Simulation summary

compound & system & method & remark & result \\
\hline
bare alpha-quartz SiO₂ (0001) with a siloxane (Si–O–Si) bridged termination & N atom (in C3H8N; bonded to 2 C, and to 2 Si of the surface) of the adsorbed product of the step Hf(NEtMe)4 → Hf(NEtMe)3* + NEtMe*, θ = 0.70 nm⁻² & HSE06 ΔSCF on r2SCAN+rVV10 geometries & its lab check passed, but had no case like this; the product may have lower forms & binding energy Eb of the nitrogen 1s level with respect to the vacuum level of the surface without adsorbates (calibrated to one measured line) 406.38 eV \\
beta-Si₃N₄ (0001) (clean surface) & N atom (in C5H16NSi2; bonded to H and 2 Si, and to Si of the surface; donating an H bond to N) of reacted SiMe3(NHSiMe3) (split into C5H16NSi2 (on N and Si) and CH3 (on Si)), θ = 0.67 nm⁻² & r2SCAN ΔSCF on r2SCAN+rVV10 geometries & its lab check passed, but had no case like this; the surface is metastable, as it has a lower form; other products may be lower & binding energy Eb of the nitrogen 1s level with respect to the vacuum level of the surface without adsorbates (calibrated to one measured line) 404.52 eV; N 1s chemical shift referenced to the substrate's own N 1s line 1.88 eV; initial-state component of the N 1s binding energy shift with respect to the substrate line 1.69 eV; final-state (screening) contribution to the N 1s binding energy shift from the substrate line 0.19 eV \\